Computed values

Cu [Fm3̄m, cubic], pair of substitutional Cl and P atoms on the Cu sublattice, supercell with 108 lattice sites / PBEsol on rescaled r2SCAN geometries (remark: the same calculation in r2SCAN missed its lab check on indium's pairs in Cu and Ag; the two sharing one site, which wasn't tried, may be lower) / maximum binding energy among the configurations examined (attraction positive): 0.162 eV
α-cristobalite SiO2(101) with 4.9 single silanols per nm², band of the O-H stretch of weakly hydrogen-bonded OH bonded to Si (one mode per cell) at the reacting site before the step O-H* + SiH3(NiPr2) → O-SiH3* + HNiPr2, 1.6 nm² cell / PBEsol (remark: not checked against measurements) / out-of-plane IR intensity per cell: 15 km/mol